crystal, case, method, remark, Hf-177 isotropic HFCC [MHz], b(¹⁷⁷Hf) in A∥ = a + 2b [MHz]
monoclinic hafnia, "(H_i–V_O) defect complex, charge -2, spin 1/2, on the O site with 4 Hf at a mean 2.20 Å, about C1 symmetry, nucleus: Hf with 1 H at 2.05 Å and 6 O at 2.06 to 2.28 Å, 3.22 Å from the atom with the most spin", r²SCAN on HSE06 geometries, "hardly checked against measurements for such a metal; the orbital term is left out, and may be large; the isotropic part lacks core polarization", 13.6, 3.36